Formula	Space group	Method	Result
Al₄C₇Si₄	P3̄m1, #164	PBE	net magnetization 0.0 μB/atom
Na₂NiS₂	Ibam, #72	r²SCAN+rVV10	crystallographic density D_x 2.88 g cm⁻³; E_hull (compound itself excluded from the hull) 43 meV/atom; cohesive energy (E_coh) 3.59 eV per atom